First-principles data

Crystal & Symmetry & Functional & r2SCAN-calculated gap including spin-orbit effects [eV] \\
\hline
Li$_{3}$Sr$_{2}$TaN$_{4}$ & Pnnm & r2SCAN with spin–orbit coupling & 2.55 \\
C$_{4}$H$_{10}$N$_{2}$O & P2$_{1}$/c & r2SCAN with spin–orbit coupling & 6.02 \\
LiInSnO$_{4}$ & Imma & r2SCAN with spin–orbit coupling & 2.89 \\
Rb$_{2}$PbCl$_{2}$F$_{4}$ & I4/mmm & r2SCAN with spin–orbit coupling & 3.43 \\